## Ga2PAs (space group P3m1), (11-20) face, film 5.9 angstroms in thickness
HSE06@PBE results
electron affinity χ: 4.3 eV

## CsCl-type YCu, v_Y×, 32-atom supercell, Y-rich conditions
PET-MAD-S 1.6 (machine-learned potential) results
E_f: 2.2 eV